Q: What does r²SCAN, for the best-conducting or the mean polarisation give for ThCu2Sn2 in P4/nmm, tetragonal (remark: above a zero of ε1 at 1.73 eV that is too damped to count)?
A: The ħω_p of the lowest plasmon (most conductive polarisation or polarisation average) is 13.79 eV.

Task: estimate the r²SCAN, for the best-conducting or the mean polarisation result for cubic SrMoO3 in Pm-3m.
Answer: ħω_p of the lowest plasmon (most conductive polarisation or polarisation average) 2.50 eV

Q: What does r²SCAN, for the best-conducting or the mean polarisation give for AlB2-type ThAl2 (remark: above a zero of ε1 at 0.48 eV that is too damped to count)?
A: The ħω_p of the lowest plasmon (most conductive polarisation or polarisation average) is 13.90 eV.

Task: estimate the r²SCAN, for the best-conducting or the mean polarisation result for Mn5Ga in Cmmm, orthorhombic (remark: above a zero of ε1 at 1.69 eV that is too damped to count).
Answer: ħω_p of the lowest plasmon (most conductive polarisation or polarisation average) 14.18 eV

Task: estimate the r²SCAN, for the best-conducting or the mean polarisation result for SrIrIn5 in P4/mmm, tetragonal (remark: above a zero of ε1 at 0.89 eV that is too damped to count).
Answer: ħω_p of the lowest plasmon (most conductive polarisation or polarisation average) 11.76 eV

Q: What does r²SCAN, for the best-conducting or the mean polarisation give for Y4Bi3Te in R-3m (remark: above a zero of ε1 at 0.85 eV that is too damped to count)?
A: The ħω_p of the lowest plasmon (most conductive polarisation or polarisation average) is 15.15 eV.

Q: What does r²SCAN, for the best-conducting or the mean polarisation give for Sr6RhPt in P-31c (wavelength: 633, thickness: 10) (remark: above a zero of ε1 at 4.71 eV that is too damped to count)?
A: The ħω_p of the lowest plasmon (most conductive polarisation or polarisation average) is 5.44 eV.

Task: estimate the r²SCAN, for the best-conducting or the mean polarisation result for T2-phase Ta5GeB2 (remark: above a zero of ε1 at 0.64 eV that is too damped to count).
Answer: ħω_p of the lowest plasmon (most conductive polarisation or polarisation average) 22.25 eV

Task: estimate the r²SCAN, for the best-conducting or the mean polarisation result for rock-salt LaSe in Fm-3m (remark: above a zero of ε1 at 2.05 eV that is too damped to count).
Answer: ħω_p of the lowest plasmon (most conductive polarisation or polarisation average) 11.33 eV

Task: estimate the r²SCAN+rVV10, for the best-conducting or the mean polarisation result for Dy3Cd8 in R-3m, rhombohedral (remark: above a zero of ε1 at 0.44 eV that is too damped to count).
Answer: ħω_p of the lowest plasmon (most conductive polarisation or polarisation average) 9.95 eV

Q: What does r²SCAN, for the best-conducting or the mean polarisation give for TaGeSi in P3_212, trigonal (remark: above a zero of ε1 at 0.83 eV that is too damped to count)?
A: The ħω_p of the lowest plasmon (most conductive polarisation or polarisation average) is 20.31 eV.

Q: What does r²SCAN, for the best-conducting or the mean polarisation give for ZrNb2C3 in Immm (remark: above a zero of ε1 at 1.88 eV that is too damped to count)?
A: The ħω_p of the lowest plasmon (most conductive polarisation or polarisation average) is 17.35 eV.

Task: estimate the r²SCAN+rVV10, for the best-conducting or the mean polarisation result for La4SnBi2 in I-42d, tetragonal (remark: above a zero of ε1 at 0.57 eV that is too damped to count).
Answer: ħω_p of the lowest plasmon (most conductive polarisation or polarisation average) 12.68 eV

Task: estimate the r²SCAN, for the best-conducting or the mean polarisation result for Zr3InC2 MAX phase (remark: above a zero of ε1 at 1.27 eV that is too damped to count).
Answer: ħω_p of the lowest plasmon (most conductive polarisation or polarisation average) 15.96 eV

Q: What does PBEsol, for the best-conducting or the mean polarisation give for Pr3SbTe2 in Immm (wavelength: 633, thickness: 10) (remark: above a zero of ε1 at 1.42 eV that is too damped to count)?
A: The ħω_p of the lowest plasmon (most conductive polarisation or polarisation average) is 14.49 eV.

Task: estimate the r²SCAN+rVV10, for the best-conducting or the mean polarisation result for Nb8Fe in R-3, rhombohedral (wavelength: 633, thickness: 10) (remark: above a zero of ε1 at 4.18 eV that is too damped to count).
Answer: ħω_p of the lowest plasmon (most conductive polarisation or polarisation average) 11.57 eV